Simulation summary

[PBEsol] Mn3Ge2 (R-3m), (10-11) surface, 8.4 Å film (remark: doubtful): mean nearest-neighbour (NN) spacing = 2.402 angstrom, film thickness (nucleus to nucleus) = 7.601 angstrom, shortest interatomic distance = 2.340 angstrom
[r2SCAN] monoclinic ZrTaO₄ (No. 14), (001) facet, 5.3 Å film: mean nearest-neighbour (NN) spacing = 1.935 angstrom, film thickness (nucleus to nucleus) = 4.476 angstrom, shortest interatomic distance = 1.867 angstrom